Relaxed structures from a DFT study of these cases:
- MoO2Cl2 adsorbed on a full inhibitor layer of butylphosphonic acid (bound by BuPO3H2 → PC4H10O3* + ½ H2; 4.8 per nm²) on bare Pt(111)
- the reaction [C4H9O3P]H* + MoO2Cl2 → [C4H9O3P]MoO2Cl* + HCl at a full inhibitor layer of butylphosphonic acid (bound by BuPO3H2 → PC4H10O3* + ½ H2; 4.8 per nm²) on bare Pt(111)
- the reaction MoO2Cl2 → MoO2Cl* + Cl* at a full inhibitor layer of butylphosphonic acid (bound by BuPO3H2 → PC4H10O3* + ½ H2; 4.8 per nm²) on bare Pt(111)
- MoO2Cl2 adsorbed on a full inhibitor layer of butylphosphonic acid (bound by BuPO3H2 → PC4H10O3* + ½ H2; 4.8 per nm²), less one molecule per cell, on bare Pt(111)
- the reaction MoO2Cl2 → MoO2Cl* + Cl* at a full inhibitor layer of butylphosphonic acid (bound by BuPO3H2 → PC4H10O3* + ½ H2; 4.8 per nm²), less one molecule per cell, on bare Pt(111)

They can include metastable forms and reference structures, such as a clean host or a free molecule. Learned potentials proposed many of the starting structures, and made any amorphous part.

A slab (C32Cl2H80MoO26P8Pt100), relaxed in r2SCAN+rVV10 with the first 50 atoms held:
249
Lattice="13.878 0 0 -6.939 12.0187 0 0 0 32.5" pbc="T T F"
Pt 0 1.602 6
Pt 2.776 1.602 6
Pt 5.551 1.602 6
Pt 8.327 1.602 6
Pt 11.102 1.602 6
Pt -1.388 4.006 6
Pt 1.388 4.006 6
Pt 4.163 4.006 6
Pt 6.939 4.006 6
Pt 9.715 4.006 6
Pt -2.776 6.41 6
Pt 0 6.41 6
Pt 2.776 6.41 6
Pt 5.551 6.41 6
Pt 8.327 6.41 6
Pt -4.163 8.814 6
Pt -1.388 8.814 6
Pt 1.388 8.814 6
Pt 4.163 8.814 6
Pt 6.939 8.814 6
Pt -5.551 11.217 6
Pt -2.776 11.217 6
Pt 0 11.217 6
Pt 2.776 11.217 6
Pt 5.551 11.217 6
Pt 1.388 0.801 8.266
Pt 4.163 0.801 8.266
Pt 6.939 0.801 8.266
Pt 9.715 0.801 8.266
Pt 12.49 0.801 8.266
Pt 0 3.205 8.266
Pt 2.776 3.205 8.266
Pt 5.551 3.205 8.266
Pt 8.327 3.205 8.266
Pt 11.102 3.205 8.266
Pt -1.388 5.609 8.266
Pt 1.388 5.609 8.266
Pt 4.163 5.609 8.266
Pt 6.939 5.609 8.266
Pt 9.715 5.609 8.266
Pt -2.776 8.012 8.266
Pt 0 8.012 8.266
Pt 2.776 8.012 8.266
Pt 5.551 8.012 8.266
Pt 8.327 8.012 8.266
Pt -4.163 10.416 8.266
Pt -1.388 10.416 8.266
Pt 1.388 10.416 8.266
Pt 4.163 10.416 8.266
Pt 6.939 10.416 8.266
Pt 0.018 0.031 10.517
Pt 2.791 0.008 10.536
Pt 8.323 0.013 10.522
Pt -1.363 2.402 10.538
Pt 4.161 2.402 10.526
Pt 6.96 2.386 10.534
Pt 9.71 2.393 10.508
Pt -2.755 4.813 10.514
Pt 0.03 4.793 10.543
Pt 5.533 4.786 10.512
Pt 8.327 4.817 10.484
Pt -4.142 7.213 10.525
Pt -1.401 7.198 10.529
Pt 1.38 7.209 10.517
Pt 4.157 7.193 10.483
Pt 6.945 7.232 10.52
Pt -2.778 9.635 10.528
Pt 0.013 9.6 10.529
Pt 2.766 9.603 10.508
Pt 5.578 9.606 10.52
Pt 8.32 9.617 10.522
Pt -1.399 12.002 10.519
Pt 4.173 12.01 10.482
Pt 1.372 2.421 10.606
Pt 2.773 4.759 10.578
Pt 11.102 1.6 12.742
Pt 9.719 3.992 12.738
Pt 2.792 6.391 12.742
Pt 4.171 8.796 12.737
Pt 2.791 11.205 12.749
Pt 5.537 11.203 12.749
Pt 2.755 1.628 12.789
Pt 5.564 1.592 12.757
Pt -1.409 4.003 12.787
Pt 6.968 4.009 12.755
Pt -0.022 6.414 12.774
Pt 5.561 6.405 12.752
Pt 8.309 6.408 12.758
Pt -4.17 8.821 12.772
Pt -1.394 8.81 12.768
Pt -5.553 11.215 12.757
Pt 0.014 11.212 12.76
Pt 1.402 8.795 12.929
Pt -0.027 1.567 13.012
Pt 8.335 1.591 12.984
Pt 4.208 3.993 12.966
Pt -2.802 6.414 12.956
Pt 6.934 8.813 12.985
Pt -2.774 11.225 12.976
Pt 1.338 4.053 13.078
C 8.656 1.565 15.026
C 4.506 3.847 15.007
C -3.099 6.25 14.99
C 1.627 8.805 14.979
C -2.603 11.312 15.033
C -0.088 1.228 15.05
H 9.674 1.95 15.147
C 1.404 4.443 15.116
H 9.904 5.598 15.099
C 6.98 8.889 15.051
H 0.089 0.158 15.204
H 5.357 3.186 15.161
H 2.289 5.07 15.222
H -3.981 8.227 15.187
H 2.582 9.308 15.168
H 0.253 10.452 15.188
H -1.711 11.925 15.21
H 8.658 0.509 15.32
H 2.848 0.824 15.34
H -0.043 6.036 15.286
H 4.075 5.957 15.346
H 1.722 7.76 15.296
H 7.815 9.559 15.284
H 5.345 10.295 15.26
H 0.794 1.762 15.407
H 12.196 2.645 15.442
H 3.617 3.324 15.363
H 7.51 3.355 15.447
H -2.231 5.712 15.373
H 7.246 7.879 15.38
H -2.385 10.29 15.354
H 1.616 3.472 15.572
H 5.744 5.505 15.635
H 4.913 8.623 15.601
H 11.733 0.964 15.657
C -3.329 7.539 15.75
H -0.408 8.903 15.675
C 5.71 9.368 15.727
C 0.504 9.511 15.701
H -4.653 11.218 15.704
C 12.554 1.676 15.81
H -0.632 4.472 15.839
C 0.251 5.119 15.824
C 4.709 5.156 15.751
C -3.785 11.884 15.783
C 7.701 2.366 15.887
H -2.384 8.073 15.905
H 6.734 1.855 15.963
H 8.915 6.718 16.857
C -4.002 7.196 17.074
C 0.908 9.84 17.134
H 1.789 10.488 17.107
H 9.207 3.178 17.177
C 4.361 4.947 17.225
H 1.501 6.187 17.225
C 5.959 9.627 17.217
C 3.522 0.099 17.252
H 4.327 0.843 17.29
C -0.969 1.803 17.296
C 8.323 2.541 17.277
H 3.349 4.538 17.284
C 0.65 5.497 17.262
H 6.712 10.418 17.32
H -0.55 11.424 17.29
H -0.093 2.455 17.376
H -0.879 7.021 17.459
H -4.834 9.161 17.506
H 4.267 10.964 17.526
H 1.777 1.345 17.56
H 8.67 1.565 17.63
H -3.408 6.44 17.602
H 13.211 0.83 17.699
H 11.443 3.335 17.711
H 5.004 4.177 17.652
H 3.703 6.957 17.672
H 6.378 8.732 17.689
H 1.196 8.932 17.672
H -3.017 11.196 17.684
H 0.989 4.611 17.807
H 3.918 9.274 17.885
C -0.212 10.563 17.879
H 7.063 4.152 18.006
C -0.503 6.154 18.018
H 5.425 6.683 18.028
C -4.248 8.381 18.005
H -1.08 9.913 18.03
C 4.69 10.048 17.959
C 2.344 0.58 18.1
H -1.346 5.46 18.118
C 4.429 6.228 18.053
H 10.937 1.736 18.244
C 11.801 2.401 18.16
C 7.374 3.145 18.309
H -5.291 11.789 18.345
H 6.476 2.535 18.442
H -3.313 8.825 18.361
O 7.481 7.029 18.962
O 3.766 2.527 19.284
O 1.68 11.83 19.304
P 8.687 7.751 19.403
P 0.311 11.217 19.466
P 2.894 1.364 19.618
H 3.281 3.869 19.648
O -0.058 3.279 19.747
P -0.16 6.78 19.677
O 0.961 7.794 19.682
P 5.006 10.365 19.704
P -1.502 2.806 19.829
O 9.17 4.466 19.848
O 2.946 4.829 19.843
P 4.058 5.906 19.787
O 6.303 0.357 19.895
P 8.129 3.374 19.923
O 6.069 11.403 19.856
H 8.693 1.208 19.995
H 2.921 11.154 19.954
O -1.453 7.571 20.097
H 5.376 0.191 20.196
H 0.997 2.327 20.235
H 10.548 4.059 20.199
H 9.431 5.896 20.176
O 9.73 6.87 20.204
H 2.465 7.409 20.161
H 0.093 4.676 20.318
H -2.3 7.099 20.251
O 8.433 9.005 20.321
H 0.529 9.197 20.269
O 3.719 0.264 20.414
H 12.574 0.692 20.444
O 8.897 2.108 20.383
O 11.553 3.991 20.38
O 3.425 7.214 20.397
O 5.493 9.024 20.36
O 3.651 10.642 20.416
O 1.688 1.64 20.541
O 0.217 10.115 20.548
O 5.299 5.563 20.552
H 4.748 8.421 20.571
O 0.124 5.635 20.66
O 12.19 1.591 20.758
H 6.331 4.326 20.76
O 6.999 3.613 20.956
H -3.766 11.814 21.111
H 6.198 6.422 21.424
O -4.813 11.055 22.003
Mo 8.279 9.554 22.151
Cl 7.067 6.883 22.369
O -4.571 8.669 23.122
Cl 6.438 10.111 23.326

A slab (C32ClH79MoO26P8Pt100), relaxed in r2SCAN+rVV10 with the first 50 atoms held:
247
Lattice="13.878 0 0 -6.939 12.0187 0 0 0 32.5" pbc="T T F"
Pt 0 1.602 6
Pt 2.776 1.602 6
Pt 5.551 1.602 6
Pt 8.327 1.602 6
Pt 11.102 1.602 6
Pt -1.388 4.006 6
Pt 1.388 4.006 6
Pt 4.163 4.006 6
Pt 6.939 4.006 6
Pt 9.715 4.006 6
Pt -2.776 6.41 6
Pt 0 6.41 6
Pt 2.776 6.41 6
Pt 5.551 6.41 6
Pt 8.327 6.41 6
Pt -4.163 8.814 6
Pt -1.388 8.814 6
Pt 1.388 8.814 6
Pt 4.163 8.814 6
Pt 6.939 8.814 6
Pt -5.551 11.217 6
Pt -2.776 11.217 6
Pt 0 11.217 6
Pt 2.776 11.217 6
Pt 5.551 11.217 6
Pt 1.388 0.801 8.266
Pt 4.163 0.801 8.266
Pt 6.939 0.801 8.266
Pt 9.715 0.801 8.266
Pt 12.49 0.801 8.266
Pt 0 3.205 8.266
Pt 2.776 3.205 8.266
Pt 5.551 3.205 8.266
Pt 8.327 3.205 8.266
Pt 11.102 3.205 8.266
Pt -1.388 5.609 8.266
Pt 1.388 5.609 8.266
Pt 4.163 5.609 8.266
Pt 6.939 5.609 8.266
Pt 9.715 5.609 8.266
Pt -2.776 8.012 8.266
Pt 0 8.012 8.266
Pt 2.776 8.012 8.266
Pt 5.551 8.012 8.266
Pt 8.327 8.012 8.266
Pt -4.163 10.416 8.266
Pt -1.388 10.416 8.266
Pt 1.388 10.416 8.266
Pt 4.163 10.416 8.266
Pt 6.939 10.416 8.266
Pt 0.019 0.032 10.519
Pt 2.791 0.009 10.537
Pt 8.323 0.016 10.525
Pt -1.361 2.399 10.538
Pt 4.16 2.404 10.526
Pt 6.96 2.389 10.535
Pt 9.71 2.391 10.508
Pt -2.754 4.808 10.507
Pt 0.032 4.796 10.542
Pt 5.532 4.79 10.512
Pt 8.326 4.82 10.483
Pt -4.144 7.214 10.521
Pt -1.399 7.2 10.524
Pt 1.381 7.214 10.518
Pt 4.156 7.196 10.485
Pt 6.942 7.237 10.522
Pt -2.778 9.636 10.528
Pt 0.014 9.603 10.53
Pt 2.765 9.606 10.511
Pt 5.575 9.608 10.521
Pt 8.318 9.619 10.524
Pt -1.398 12.004 10.517
Pt 4.172 12.009 10.483
Pt 1.372 2.423 10.607
Pt 2.773 4.763 10.578
Pt 11.101 1.599 12.745
Pt 9.717 3.99 12.731
Pt 2.789 6.397 12.745
Pt 4.168 8.801 12.741
Pt 2.755 1.632 12.789
Pt 5.563 1.596 12.757
Pt -1.403 3.997 12.781
Pt 6.966 4.014 12.754
Pt -0.017 6.418 12.772
Pt 5.559 6.412 12.755
Pt 8.306 6.414 12.755
Pt -4.173 8.822 12.77
Pt -1.393 8.811 12.765
Pt -5.553 11.217 12.76
Pt 0.014 11.218 12.761
Pt 2.787 11.211 12.754
Pt 5.535 11.207 12.751
Pt -2.795 6.402 12.92
Pt 1.4 8.802 12.942
Pt -0.025 1.567 13.019
Pt 8.334 1.598 12.995
Pt 4.207 3.997 12.962
Pt 6.926 8.823 12.998
Pt -2.77 11.226 12.971
Pt 1.341 4.055 13.079
C 8.65 1.618 15.04
C 4.501 3.849 15.004
C -3.068 6.204 14.951
C 1.629 8.838 14.993
C -2.587 11.314 15.027
C -0.077 1.239 15.06
C 1.407 4.451 15.117
H 9.929 5.563 15.071
H -3.916 8.191 15.116
C 6.959 8.933 15.064
H 0.093 0.169 15.219
H 9.675 1.989 15.151
H 5.358 3.195 15.155
H 2.29 5.08 15.219
H 2.605 9.306 15.168
H 0.304 10.531 15.175
H -1.689 11.918 15.202
H 2.874 0.836 15.332
H -2.202 5.658 15.325
H -0.039 6.044 15.269
H 4.062 5.958 15.336
H 1.686 7.796 15.326
H 7.818 9.578 15.283
H 5.379 10.407 15.277
H 8.637 0.568 15.356
H 0.809 1.769 15.411
H 12.217 2.669 15.436
H 3.616 3.316 15.355
H 7.51 3.425 15.405
H 7.191 7.921 15.412
H -2.381 10.289 15.35
H 1.62 3.483 15.58
H 5.726 5.509 15.65
H 4.884 8.753 15.624
H 11.741 0.997 15.672
C -3.274 7.501 15.692
H -0.388 9.018 15.726
C 5.71 9.467 15.745
C 0.541 9.6 15.714
H -4.634 11.234 15.702
C 12.569 1.703 15.818
H -0.63 4.484 15.833
C 0.253 5.131 15.817
C 4.69 5.157 15.751
H -2.322 8.026 15.835
C -3.762 11.896 15.777
C 7.708 2.456 15.882
H 6.742 1.949 15.991
H 8.967 6.699 16.804
C -3.965 7.21 17.015
H 9.229 3.32 17.122
C 0.976 9.965 17.131
H 1.855 10.615 17.071
C 3.545 0.113 17.245
C 4.323 4.953 17.22
H 1.498 6.202 17.219
H -4.783 9.202 17.228
C 5.986 9.703 17.235
H 4.316 0.893 17.288
C -0.964 1.853 17.304
C 8.341 2.693 17.258
H 3.315 4.532 17.271
C 0.64 5.523 17.254
H 6.775 10.456 17.343
H -0.461 11.57 17.3
H -0.072 2.483 17.383
H -0.873 7.066 17.401
H 1.742 1.264 17.564
H -3.374 6.503 17.608
H 4.361 11.113 17.627
H 13.192 0.88 17.728
H 8.687 1.732 17.653
H 11.497 3.44 17.67
H 4.971 4.194 17.662
H 3.628 6.953 17.657
H 6.37 8.781 17.682
H 1.273 9.067 17.681
H -2.952 11.224 17.666
H 0.962 4.641 17.816
C -4.261 8.455 17.835
H 7.087 4.341 17.932
H 3.933 9.432 17.908
C -0.134 10.7 17.881
C -0.518 6.205 17.982
C 4.37 6.24 18.038
H 5.359 6.709 18.003
H -1.009 10.056 18.021
C 4.748 10.158 18.008
C 2.347 0.525 18.098
C 11.81 2.499 18.138
H -1.371 5.524 18.079
H 10.918 1.87 18.207
H -3.351 8.915 18.232
C 7.407 3.349 18.273
H -5.239 11.69 18.329
H 6.512 2.742 18.445
O 7.412 7.149 18.735
P 8.538 7.987 19.195
O 3.646 2.532 19.334
O 1.736 11.966 19.356
P 0.375 11.325 19.485
P 2.838 1.321 19.631
P -0.197 6.864 19.63
O 0.939 7.857 19.63
H 3.144 3.938 19.684
P -1.524 2.894 19.817
O -0.068 3.318 19.791
O 9.241 4.709 19.762
O 2.842 4.899 19.831
P 4.03 5.91 19.778
O 8.162 9.362 19.831
P 5.026 10.375 19.77
O 6.338 0.437 19.932
P 8.179 3.632 19.874
H 2.949 11.319 19.943
H 8.706 1.454 20.009
O -1.483 7.698 20.002
H 10.528 4.244 20.121
H 2.465 7.449 20.143
O 6.25 11.225 20.052
H 5.418 0.237 20.223
H 9.297 6.249 20.177
O 9.498 7.234 20.214
H -2.327 7.261 20.221
H 0.561 9.267 20.226
H 0.957 2.284 20.252
O 8.962 2.359 20.32
H 0.056 4.781 20.338
O 3.692 0.25 20.439
O 11.525 4.053 20.378
O 3.417 7.253 20.378
O 3.714 10.838 20.424
O 1.575 1.519 20.512
O 5.246 5.548 20.529
O 5.403 9.009 20.455
O 0.295 10.192 20.535
H 12.648 0.836 20.568
H 4.664 8.361 20.602
O 12.111 1.648 20.724
H 6.351 4.59 20.738
O 0.023 5.741 20.655
O 7.089 3.901 20.92
H -3.79 11.742 21.092
Mo 7.564 10.029 21.593
O -4.903 10.917 21.939
O 7.728 8.587 22.416
Cl 6.04 11.043 22.981

A slab (C28Cl2H70MoO23P7Pt100), relaxed in r2SCAN+rVV10 with the first 50 atoms held:
231
Lattice="13.878 0 0 -6.939 12.0187 0 0 0 30" pbc="T T F"
Pt 0 1.602 6
Pt 2.776 1.602 6
Pt 5.551 1.602 6
Pt 8.327 1.602 6
Pt 11.102 1.602 6
Pt -1.388 4.006 6
Pt 1.388 4.006 6
Pt 4.163 4.006 6
Pt 6.939 4.006 6
Pt 9.715 4.006 6
Pt -2.776 6.41 6
Pt 0 6.41 6
Pt 2.776 6.41 6
Pt 5.551 6.41 6
Pt 8.327 6.41 6
Pt -4.163 8.814 6
Pt -1.388 8.814 6
Pt 1.388 8.814 6
Pt 4.163 8.814 6
Pt 6.939 8.814 6
Pt -5.551 11.217 6
Pt -2.776 11.217 6
Pt 0 11.217 6
Pt 2.776 11.217 6
Pt 5.551 11.217 6
Pt 1.388 0.801 8.266
Pt 4.163 0.801 8.266
Pt 6.939 0.801 8.266
Pt 9.715 0.801 8.266
Pt 12.49 0.801 8.266
Pt 0 3.205 8.266
Pt 2.776 3.205 8.266
Pt 5.551 3.205 8.266
Pt 8.327 3.205 8.266
Pt 11.102 3.205 8.266
Pt -1.388 5.609 8.266
Pt 1.388 5.609 8.266
Pt 4.163 5.609 8.266
Pt 6.939 5.609 8.266
Pt 9.715 5.609 8.266
Pt -2.776 8.012 8.266
Pt 0 8.012 8.266
Pt 2.776 8.012 8.266
Pt 5.551 8.012 8.266
Pt 8.327 8.012 8.266
Pt -4.163 10.416 8.266
Pt -1.388 10.416 8.266
Pt 1.388 10.416 8.266
Pt 4.163 10.416 8.266
Pt 6.939 10.416 8.266
Pt 0.012 0.02 10.526
Pt 8.323 0.02 10.516
Pt 11.112 0.006 10.489
Pt -1.377 2.405 10.536
Pt 1.372 2.394 10.527
Pt 4.157 2.412 10.511
Pt 6.951 2.399 10.523
Pt 9.705 2.403 10.531
Pt -2.772 4.826 10.529
Pt 0.005 4.814 10.5
Pt 2.786 4.797 10.535
Pt 5.535 4.793 10.527
Pt 8.325 4.814 10.498
Pt -4.137 7.205 10.546
Pt -1.397 7.205 10.54
Pt 1.387 7.223 10.533
Pt 4.166 7.206 10.493
Pt 6.951 7.223 10.525
Pt -2.77 9.626 10.535
Pt 0.016 9.601 10.525
Pt 2.772 9.615 10.508
Pt 5.579 9.613 10.524
Pt 8.326 9.603 10.526
Pt -4.146 12.003 10.531
Pt -1.401 12.004 10.516
Pt 5.55 1.603 12.741
Pt 4.171 8.806 12.739
Pt 0.006 11.218 12.748
Pt 2.801 11.233 12.745
Pt 2.764 1.605 12.753
Pt 11.092 1.618 12.781
Pt -1.395 4.019 12.777
Pt 1.381 4.018 12.774
Pt 6.94 4.024 12.77
Pt 9.729 4.014 12.777
Pt 0.02 6.409 12.796
Pt 2.784 6.409 12.78
Pt 5.553 6.407 12.768
Pt 8.323 6.402 12.781
Pt -4.16 8.814 12.784
Pt -1.381 8.809 12.776
Pt -5.564 11.216 12.765
Pt 5.542 11.229 12.767
Pt 1.41 8.831 12.946
Pt -0.017 1.607 12.979
Pt 8.314 1.615 12.951
Pt 4.164 3.991 12.97
Pt -2.777 6.421 13.013
Pt 6.937 8.81 12.96
Pt -2.783 11.22 12.98
C 8.189 1.54 15.005
C 0.048 1.595 15.04
C 4.139 3.762 15.02
C 6.944 8.819 15.021
C 1.67 9.054 14.988
H 0.346 10.763 15.022
C -2.645 11.302 15.037
C -2.633 6.442 15.077
H 2.657 9.511 15.118
H 7.21 1.103 15.228
H 4.721 2.855 15.23
H 5.364 10.282 15.24
H -1.803 11.973 15.238
H 0.087 0.539 15.33
H 2.687 0.693 15.324
H 8.964 0.829 15.312
H 1.015 2.055 15.271
H 3.092 3.572 15.281
H -1.683 6.945 15.287
H 7.162 7.79 15.327
H -4.011 8.082 15.348
H 7.8 9.446 15.293
H -1.148 3.353 15.389
H 7.586 3.577 15.4
H -2.529 5.392 15.371
H 1.702 8.034 15.373
H -2.361 10.294 15.357
H 9.323 3.313 15.466
H 5.702 5.172 15.526
H 4.855 8.62 15.526
H 4.068 5.834 15.598
H 11.861 1.84 15.663
C 8.354 2.86 15.723
H 9.191 6.509 15.745
C 5.681 9.326 15.683
C 0.604 9.89 15.653
H -4.692 11.046 15.656
C -1.044 2.334 15.787
C 4.667 4.94 15.808
C -3.774 7.115 15.815
H -0.318 9.31 15.759
C -3.882 11.779 15.765
Cl 0.779 5.506 16.087
H 1.892 11.115 16.876
C 1.052 10.426 17.015
H 6.571 0.036 17.144
C 8.28 2.655 17.238
C 5.921 9.54 17.177
H 3.991 0.887 17.348
C -0.647 2.423 17.266
H 0.378 2.809 17.302
C 4.578 4.628 17.305
C -3.391 7.371 17.279
H -2.502 8.004 17.302
H 6.705 10.295 17.301
C -3.581 12.015 17.251
H 4.222 10.863 17.441
H 8.988 1.868 17.522
H 7.286 2.297 17.527
H 5.187 3.748 17.546
H -1.904 4.184 17.5
H 3.541 4.363 17.538
H -4.875 8.927 17.513
H 1.385 0.832 17.593
H 9.528 4.378 17.58
H 6.301 8.615 17.625
H 1.417 9.609 17.638
H -3.007 11.174 17.649
H -0.643 1.429 17.722
H -0.983 10.511 17.721
C -0.096 11.154 17.701
H -3.106 6.434 17.772
H 4.471 6.713 17.81
O 2.405 7.4 17.765
O -0.311 7.831 17.796
H 7.826 4.685 17.872
H 3.905 9.198 17.93
C 4.665 9.985 17.925
C 8.616 3.936 17.995
C 2.083 0.149 18.081
C -1.556 3.333 18.099
H 6.073 6.018 18.073
C -4.511 8.05 18.063
C 4.999 5.824 18.159
Mo 0.9 6.715 18.153
H 8.503 7.384 18.188
H -5.368 11.207 18.185
H 11.452 2.796 18.483
O 0.468 4.904 18.887
P 0.219 11.643 19.4
P -0.657 4.048 19.47
O 8.585 0.009 19.64
P 5.057 10.463 19.609
O 5.973 11.63 19.612
P 2.365 0.793 19.739
O 6.23 0.855 19.694
O 2.528 2.286 19.744
P -4.044 8.655 19.696
O -2.901 9.625 19.669
P 8.93 3.727 19.76
H 9.228 1.55 19.904
O 9.744 2.403 19.941
H 3.238 3.812 19.935
P 4.625 5.62 19.912
H 5.304 0.654 19.968
O 3.306 4.798 20.043
H -1.046 9.994 20.11
H -3.203 11.133 20.125
H 2.968 11.121 20.09
H 0.969 2.772 20.164
O 9.782 4.889 20.206
O -5.28 9.472 20.228
H 0.341 0.034 20.283
O 3.7 0.117 20.261
O -0.002 2.948 20.336
H -2.603 4.804 20.304
O -1.584 4.898 20.348
H 7.71 9.086 20.335
O 5.786 9.217 20.287
O -0.198 10.44 20.319
H 9.85 6.517 20.415
O 4.155 7.045 20.45
Cl 1.074 7.275 20.449
O 3.73 10.566 20.419
O 7.619 3.499 20.524
H 3.175 7.167 20.494
H 5.186 8.459 20.476
H 6.88 4.213 20.572
O -3.759 7.451 20.631
O 1.233 0.321 20.675
O 5.807 5.176 20.683
